- Pt7Ag6 (space group R-3m, No. 166), (10-11) slab, 13.5 Å film: HISS density of electronic states g(E) within roughly 0.2 eV on either side of the Fermi level 0.355 states/eV per atom
- SrCoRuGe2 (space group I-4m2), (100) surface, 4.1 Å film: r2SCAN magnetic moment 0.4 μ_B/atom
- NaAlSe2 (space group I4/mcm): HSE06 formation enthalpy -1.2 eV per atom
- In2AlAsSb2 (space group Pm, No. 6), neutral In antisite on the Al site (In_Al) (next to 2 As and 2 Sb), 24-atom cell, from the pure elements: PBEsol (remark: doubtful: it includes the strain energy of another functional's geometry) formation energy E_f 0.2 eV
- ordered Hf0.875Zr0.125Si (space group Cm, No. 8): r2SCAN average volume per atom 17 Å3/atom
- Sn2Si4C3Ge3 (space group P1, No. 1), neutral vacancy on the C sublattice (V_C) (next to 3 Si and 1 Sn), 24-atom cell: PBEsol density of electronic states g(E) within roughly 0.4 eV on either side of the Fermi level 0.164 states/eV per atom
- MgCuP (space group P-62m, No. 189), (10-10) slab, 10.9 Å film: PBEsol γ_surf 1.2 J m-2
- V6Mo (space group R-3, No. 148), (11-20) slab, 16.7 Å film: PBEsol electron work function 4.2 eV
- Y6Ga2Se9S3 (space group P1, No. 1): r2SCAN average volume per atom 25 Å3/atom
- Ag5Sn (space group R32, No. 155), Mg on the Ag site (Mg_Ag) (next to 10 Ag and 2 Sn), 1 in 20: r2SCAN density of electronic states g(E) within roughly 0.4 eV on either side of the Fermi level 0.256 states/eV per atom
- Li7TaO6 (space group R3, No. 146), Pt on the Li site (Pt_Li) (site 1 of 3), 1 in 28: r2SCAN substitution energy E_sub 6.4 eV
- Mg4Al7Ge (space group C2, No. 5), middle pair: HSE06 density of electronic states g(E) within roughly 0.4 eV on either side of the Fermi level 0.378 states/eV per atom
- MgVF6 (space group R-3), O substituting for F, 1 in 24: HSE06 total spin magnetic moment of the cell 3 Bohr magnetons, largest local magnetic moment (spin contribution) 0.830 Bohr magnetons
- Nb4InGaC2 (space group P-6m2), neutral C vacancy, 32-atom cell, from the pure elements: r2SCAN formation energy E_f 2.7 eV
- HfPt4S2Se8 (space group Cm): LDA density of electronic states g(E) within roughly 0.4 eV on either side of the Fermi level 0.149 states/eV per atom
- AgCu2PS4 (space group Pmn21), Te substituting for Cu, 1 in 8: LDA (remark: doubtful: the moment doesn't fit the electron count, so bands are partly filled on this k-mesh) total spin magnetic moment of the cell 0.866 Bohr magnetons, largest local magnetic moment (spin contribution) 0.337 Bohr magnetons